We ran r²SCAN on CaSi2O5 (P-1) and found that its r2SCAN gap without the coupling is 5.86 eV.